Calculated properties

formula  space group  case  method  remark  result
stannite-type SnHgCu2Te4  -  +1.5% shear strain between [110] and [001]  PBEsol  -  energy relative to the unstrained cell 0.571 meV/atom; shear stress 0.414 GPa
GaAl$_{2}$P$_{3}$  P3m1  pressurized to 2 GPa  r2SCAN  -  lattice constant a 3.838 Å; lattice constant c 9.395 Å; density 3.002 g/cm³; mean distance to the nearest neighbour 2.349 Å; shortest distance from Al to its first shell of neighbours 2.348 Å; longest distance from Al to its first shell of neighbours 2.354 Å
Ba2Ge3Sn  Pmm2  -  PBEsol  -  volume 29.1 Å³/atom
Cs$_{2}$GaF$_{5}$  P4/mmm  -  PBEsol  -  electron effective mass 0.55 m_e
Mn$_{3}$NiAs  P-4m2  -  HSE06  -  volume 20.3 Å³/atom
Ba$_{2}$CaBi$_{2}$  P-3m1  -  MN12-L  doubtful: the gap is so narrow that the bands may be inverted  electron effective mass 0.12 m_e
C54-TiSi$_{2}$  -  under biaxial strain of -1.6% in the (100) plane  r2SCAN  -  longest distance from Ti to its first shell of neighbours 2.743 Å; strain normal to the (100) plane 0.501 %
YNb$_{2}$B$_{6}$  P6/mmm  -  OFR2  -  volume 9.9 Å³/atom